First-principles data

formula  space group  case  method  remark  result
ordered CoSi1.5Ge0.5  Pn-3m, #224  -  PBEsol  -  N(E) within ~0.4 eV of E_F 0.351 states/eV per atom
Fe6Ge4NbSi2  P6/mmm, #191  -  LDA  doubtful: the cells may be in different spin or electronic states, so their differences needn't come from the stated change  N(E) within ~0.4 eV of E_F 1.327 states/eV per atom; max. atomic spin moment m_s 0.977 Bohr magnetons
Hf4ZrSe8Te2  P3m1  at 6 GPa  r²SCAN+rVV10  -  N(E) within ~0.4 eV of E_F 0.169 states/eV per atom
BCo2Fe  Pnma, #62  under biaxial strain of +0.5% in the (100) plane  PBEsol  -  N(E) within ~0.4 eV of E_F 0.946 states/eV per atom; spin polarisation near the Fermi level -50.56 %; max. atomic spin moment m_s 2.271 Bohr magnetons; strain-induced change in total energy 0.324 meV/atom; mean biaxial stress (tension positive) 1.110 GPa
Se5TaV  P-1, #2  -  PBEsol  -  N(E) within ~0.4 eV of E_F 0.577 states/eV per atom
CCo2Sc  P6_222, #180  at 7.5 GPa  mBEEF  -  N(E) within ~0.4 eV of E_F 0.763 states/eV per atom
Ag3CuTi4Zr4  Cm, #8  under biaxial strain of +1.5% in the (010) plane  LDA  -  N(E) within ~0.4 eV of E_F 0.920 states/eV per atom
ordered Nb0.5Ta0.5CuAl2  C2, #5  -  r²SCAN+SOC  -  N(E) within ~0.4 eV of E_F 0.652 states/eV per atom
AgIn3Ni8  R3m, #160  at the lattice parameters of AgCu8In3  PBEsol  -  N(E) within ~0.4 eV of E_F 1.212 states/eV per atom; spin polarisation near the Fermi level -11.95 %; max. atomic spin moment m_s 0.168 Bohr magnetons
Mo3S7SeTa  Cm, #8  -  rVV10  -  N(E) within ~0.4 eV of E_F 0.302 states/eV per atom
Zr12Cu3Ni  I4/mmm  -  r²SCAN  -  N(E) within ~0.4 eV of E_F 0.881 states/eV per atom
MnSe5Ta  P2_1/m, #11  -  EV93  not the ground state  N(E) within ~0.4 eV of E_F 0.301 states/eV per atom; spin polarisation near the Fermi level 58.56 %; max. atomic spin moment m_s 3.592 Bohr magnetons
Ta8Te3  R-3m  -  r²SCAN+rVV10  -  N(E) within ~0.4 eV of E_F 0.912 states/eV per atom
Sc2Al3SiGe  P-1  -  r²SCAN  -  N(E) within ~0.4 eV of E_F 0.288 states/eV per atom
AuNi2Zn9  P4/mmm, #123  -  r²SCAN-L  -  N(E) within ~0.4 eV of E_F 0.313 states/eV per atom
Zr3Sc3Rh4In6  Amm2  at 16 GPa  revTPSS  -  N(E) within ~0.4 eV of E_F 0.544 states/eV per atom
Ag6BiNi3Sn2  P3m1, #156  at the lattice parameters of Ni3Cu6Sn2Bi  WC  -  N(E) within ~0.4 eV of E_F 0.361 states/eV per atom
C4H2N2Te4  P2_1/c, #14  at 4.5 GPa  r²SCAN+rVV10  -  N(E) within ~0.4 eV of E_F 0.205 states/eV per atom
GaIn4Sn3Zr8  I4/mmm, #139  at the lattice parameters of Zr8In4Al3Ga  vdW-DF2  -  N(E) within ~0.4 eV of E_F 0.583 states/eV per atom
Hf2TaZrS8  P3m1  -  r²SCAN-L  -  N(E) within ~0.4 eV of E_F 0.246 states/eV per atom
CrN4TiW2  P3m1, #156  P3m1 configuration, 14% heteroatomic pairs  v2-sregTM  -  N(E) within ~0.4 eV of E_F 0.547 states/eV per atom
Mo3NbS3Se5  P3m1, #156  at 1 GPa  HSE06+D3(BJ)  -  N(E) within ~0.4 eV of E_F 0.162 states/eV per atom
MoPt2S8Sn  P2/m, #10  at the lattice parameters of SnPt2MoSe8  LDA  -  N(E) within ~0.4 eV of E_F 0.361 states/eV per atom
VPtAl  P63/mmc  spins alternating (10-10) planes  PBEsol  -  N(E) within ~0.4 eV of E_F 1.043 states/eV per atom; energy relative to the ferromagnetically initialized configuration -1.44 meV per V atom
Ir3MnO8  R-3m, #166  +2% uniaxial deformation along [11-20], cell otherwise fixed  rev-vdW-DF2+SOC  -  N(E) within ~0.4 eV of E_F 0.587 states/eV per atom; max. atomic spin moment m_s 2.853 Bohr magnetons; max. abs. orbital moment on a single atom 0.050 Bohr magnetons
Al5InP3Sb3  P3m1, #156  +1.6% biaxial strain parallel to (0001), zero out-of-plane strain  PBEsol  -  N(E) within ~0.4 eV of E_F 0.072 states/eV per atom; strain-induced change in total energy 5.504 meV/atom; mean biaxial stress (tension positive) 2.137 GPa
ordered NbMo0.5W0.5PtAl5  Fmm2, #42  -  SCAN+rVV10  -  N(E) within ~0.4 eV of E_F 0.416 states/eV per atom
PdPtB  P2/m  -  HSE06  -  N(E) within ~0.4 eV of E_F 0.204 states/eV per atom
AlNi3U2  P6_3/mmc, #194  -  LDA  -  N(E) within ~0.4 eV of E_F 1.938 states/eV per atom; spin polarisation near the Fermi level 9.80 %; max. atomic spin moment m_s 0.474 Bohr magnetons
Al7Co2NiRu4  C2/m, #12  -  MS-B86bl  -  N(E) within ~0.4 eV of E_F 0.345 states/eV per atom
Co10Ta5V  Immm, #71  under biaxial strain of -1.5% in the (001) plane  HSE06  -  N(E) within ~0.4 eV of E_F 0.332 states/eV per atom; spin polarisation near the Fermi level 32.40 %; max. atomic spin moment m_s 1.344 Bohr magnetons
Ru4Si6Y  I-42m, #121  -  r²SCAN  -  N(E) within ~0.4 eV of E_F 0.354 states/eV per atom